According to rev-vdW-DF2, Zr₂N (001) (space group P4₂/mnm, #136) (4.9 Å film) has a work function of 3.5 eV. At the optB86b-vdW level, an Oᵢ[0] center in L10 PdPt (space group P4/mmm, #123) (32-atom cell) (remark: doubtful) shows a density of states within about 0.4 eV of the Fermi level of 1.407 states/eV per atom. At the PBE+D3(BJ) level, an ultrathin sheet of HfTaSe₄ (space group C2/m, #12) (3 layers) shows a mean distance to the nearest neighbour of 2.614 Å, a height between the outermost atoms of 15.50 Å and a mean spacing of the layers of 6.105 Å. At the DFT (PBEsol) level, CoNi₂Si₆ (100) (space group I4/mmm, #139) (5.7 Å film) shows a surface energy of 1.8 J/m².